Calculated properties

Crystal; System; Theory; Remark; ⁷¹Ga quadrupolar coupling constant C_Q [MHz]
non-crystalline InGaZnO4; "Ga atom (bonded to 5 O; 3.38 Å from the defect) at an O vacancy holding one H (charge +1; as H on metal; the missing O was bonded to 1 In, 1 Ga and 1 Zn; nearest metals Ga at 1.7 Å, Zn at 2.1 Å, In at 2.3 Å, Zn at 2.8 Å and Zn at 3.0 Å)"; HSE06 on r²SCAN geometries; "such values missed their lab check; a learned potential made the glass"; 19.5
a-InGaZnO (In:Ga:Zn = 2:2:1); "Ga atom (bonded to 5 O; 3.28 Å from the defect) at interstitial H (charge -1; as H on metal; nearest metals In at 1.9 Å, In at 1.9 Å, Zn at 3.0 Å, Ga at 3.3 Å and In at 3.4 Å)"; HSE06 on r²SCAN geometries; "such values missed their lab check; a learned potential made the glass; usually not the lowest form at this charge; the sign means little, as η is near 1"; -19.0
a-InGaZnO (In:Ga:Zn = 3:1:2); Ga atom (bonded to 4 O at 1.81 to 1.88 Å) (the lower in coupling of 2 such), melt-quench model no. 4, without defects; r²SCAN with semicore states; "such values missed their lab check; a learned potential made the glass"; 14.9
amorphous In-Ga oxide (In:Ga = 2:1); Ga atom (bonded to 4 O at 1.83 to 1.88 Å), defect-free, quenched sample 1; LAK on r²SCAN geometries; "such values missed their lab check; a learned potential made the glass; the sign means little, as η is near 1"; -9.0